HSE06 hybrid DFT run on CuMn2InS4 (space group I-42m) finished: magnetic moment per atom = 0.00 Bohr magnetons per atom
r2SCAN meta-GGA run on CuRuTi₂ (space group Fm3̄m, no. 225) finished: frequency of the lowest Γ-point optical mode (negative values denote imaginary frequencies) = 144.2 cm-1, EPC constant λ = 0.355, mean free path of electrons at 300 K = 4.129 nm
HSE06 hybrid DFT run on thortveitite-type scandium digermanate, (100) in-plane biaxial strain of +0.75% finished: lattice parameter a = 6.502 Å, b = 8.785 Å, lattice parameter c = 4.960 Å, density = 4.177 g/cm³, mean nearest-neighbour distance = 1.806 Å, d_min(Ge–first shell) = 1.722 Å
DFT (PBEsol) run on SnTi₂ (space group P6₃/mmc, no. 194) (remark: without LO-TO splitting) finished: highest phonon wavenumber at q = 0 (without LO–TO splitting) = 287 cm-1
DFT (PBEsol) run on AuIn3As2Te2 (space group P-4m2) finished: ΔH_f = -0.17 eV/atom
DFT (PBEsol) run on TiHfSi (space group P4/nmm, no. 129) finished: bulk resistivity × MFP, basal plane = 10.09 10⁻¹⁶ Ω m², ρλ product along [001] = 18.20 10⁻¹⁶ Ω m², Poisson's ratio (Hill) = 0.297
MS2 run on Cu₂AgCl₄ (space group I4̄, no. 82) finished: calculated band gap = 0.00 eV
r2SCAN meta-GGA run on In₂AsSb (space group R3̄m, no. 166) finished: bulk modulus B_0 = 62 GPa